Compound	System	Theory	Nearest-neighbour Co–C distance, charge state +1 [angstrom]	Nearest-neighbour Co–C distance, charge state 0 [angstrom]	Nearest-neighbour Co–C distance, charge state -1 [angstrom]
cubic diamond (C)	Coᵢ	DD-RSH-CAM	1.72	1.67	1.72